* D03 Fe$_{3}$Al: GGA-PBEsol electronic DOS in a window of about ±0.4 eV centered on the Fermi energy 0.969 states/eV per atom, near-E$_{F}$ spin polarization -25.29 %, largest single-site spin moment (m$_{max}$) 2.337 Bohr magnetons; vs lab value: ordered moment 2.18 μB (DO3, for Fe, 300 K, Fe_II site, spin moment, corrected to perfect atomic order)
* K2WBr6 (#225): GGA-PBE (remark: doubtful) electronic DOS in a window of about ±0.4 eV centered on the Fermi energy 0.762 states/eV per atom
* cobalt palladium silicide CoPdSi (P$\bar{6}$2m), As substitutional on Si (next to 6 Co and 3 Pd), 1 in every 9 substituted: r²SCAN electronic DOS in a window of about ±0.4 eV centered on the Fermi energy 0.550 states/eV per atom, near-E$_{F}$ spin polarization -61.04 %, largest single-site spin moment (m$_{max}$) 1.215 Bohr magnetons
* HfZr5N6 (P2/m), neutral N vacancy (site 2 of 4), 24-atom cell: GGA-PBEsol electronic DOS in a window of about ±0.4 eV centered on the Fermi energy 0.325 states/eV per atom
* Hf4ZrN5 (I4/m), neutral N vacancy (next to 4 Hf and 2 Zr), 30-atom cell: r²SCAN electronic DOS in a window of about ±0.4 eV centered on the Fermi energy 0.314 states/eV per atom
* HfZr$_{2}$CN$_{2}$ (P3m1), neutral N monovacancy (next to 6 Zr), calculated in a cell of 24 atoms: GGA-PBEsol electronic DOS in a window of about ±0.4 eV centered on the Fermi energy 0.285 states/eV per atom
* PtS2 (Pa-3): GGA-PBE electronic DOS in a window of about ±0.4 eV centered on the Fermi energy 0.639 states/eV per atom
* In$_{2}$NAs (P$\bar{4}$m2): GGA-PBE (remark: doubtful) electronic DOS in a window of about ±0.4 eV centered on the Fermi energy 0.156 states/eV per atom
* cobalt nickel silicide CoNiSi$_{4}$ (P4/mmm), neutral Co monovacancy, calculated in a cell of 24 atoms: GGA-PBE electronic DOS in a window of about ±0.4 eV centered on the Fermi energy 0.231 states/eV per atom
* InGaAsSb (P3m1), Pb substituting for In (next to 1 As and 3 Sb), 1 in 8: GGA-PBE electronic DOS in a window of about ±0.4 eV centered on the Fermi energy 0.128 states/eV per atom
* CoCuSi2 (Pmc21): GGA-PBE electronic DOS in a window of about ±0.4 eV centered on the Fermi energy 0.311 states/eV per atom
* B2 AgY, neutral Ag monovacancy, calculated in a cell of 32 atoms: GGA-PBEsol electronic DOS in a window of about ±0.4 eV centered on the Fermi energy 0.864 states/eV per atom
* MoAs (P63/mmc), neutral N interstitial, 32-atom cell: GGA-PBE electronic DOS in a window of about ±0.4 eV centered on the Fermi energy 0.465 states/eV per atom
* pyrite-type SiP$_{2}$ (Pa$\bar{3}$), neutral Si monovacancy, calculated in a cell of 24 atoms: r²SCAN electronic DOS in a window of about ±0.4 eV centered on the Fermi energy 0.294 states/eV per atom
* MnFe$_{3}$ intermetallic (P$\bar{6}$m2): LDA electronic DOS in a window of about ±0.4 eV centered on the Fermi energy 1.163 states/eV per atom
* ordered Ta$_{0.5}$Nb$_{0.5}$S$_{2}$, nanosheet: GGA-PBEsol electronic DOS in a window of about ±0.4 eV centered on the Fermi energy 0.635 states/eV per atom, highest phonon frequency at q = 0 for the cell used in the calculation 386.7 cm^-1
* Ru2CoAl3 (Cmmm), neutral Al vacancy (14-fold site), 24-atom cell: LDA (remark: doubtful) electronic DOS in a window of about ±0.4 eV centered on the Fermi energy 0.858 states/eV per atom
* PdTeSe (P3m1), neutral Pd on the Se site, calculated in a cell of 27 atoms: LDA electronic DOS in a window of about ±0.4 eV centered on the Fermi energy 0.406 states/eV per atom
* ZrHg$_{3}$ intermetallic (Pm$\bar{3}$m): GGA-PBE (remark: doubtful) electronic DOS in a window of about ±0.4 eV centered on the Fermi energy 0.710 states/eV per atom
* silver lead oxide Ag$_{5}$Pb$_{2}$O$_{6}$ (P$\bar{3}$1m), neutral interstitial N, calculated in a cell of 26 atoms: GGA-PBE electronic DOS in a window of about ±0.4 eV centered on the Fermi energy 0.167 states/eV per atom
* Ti$_{2}$NbAl$_{5}$ intermetallic (Pmm2), neutral Ti monovacancy (next to 10 Al and 2 Ti), calculated in a cell of 32 atoms: GGA-PBEsol electronic DOS in a window of about ±0.4 eV centered on the Fermi energy 0.576 states/eV per atom
* NiAl intermetallic (P4/mmm), Fe substitutional on Ni, 25% Fe doping, -1% biaxial strain in the (001) plane: LDA electronic DOS in a window of about ±0.4 eV centered on the Fermi energy 0.534 states/eV per atom, near-E$_{F}$ spin polarization 8.41 %, total spin moment per cell 0.552 Bohr magnetons, largest single-site spin moment (m$_{max}$) 0.505 Bohr magnetons
* zirconium tantalum aluminum carbide ZrTaAlC (P$\bar{3}$m1), Pb substitutional on Al, 25% Pb-doped: GGA-PBE electronic DOS in a window of about ±0.4 eV centered on the Fermi energy 0.397 states/eV per atom
* niobium sulfide NbS$_{2}$, Te substitutional on S in a sheet, 1 in every 24 substituted: GGA-PBEsol electronic DOS in a window of about ±0.4 eV centered on the Fermi energy 0.477 states/eV per atom